Computed values

crystal & space group & system & functional & smallest silicon–nitrogen separation at maximum stress between atoms that were neighbours at zero strain [Å] & largest separation of initially neighbouring silicon and nitrogen atoms at the highest stress reached [Å] & smallest silicon–oxygen separation at maximum stress between atoms that were neighbours at zero strain [Å] & largest separation of initially neighbouring silicon and oxygen atoms at the highest stress reached [Å] \\
\hline
disilicon dinitride oxide (Si$_2$N$_2$O) & No. 36 & sinoite, cell setting a > b > c, stretched along [001] with the remaining stresses relaxed & DFT-r2SCAN & 1.75 & 2.01 & 1.62 & 1.62 \\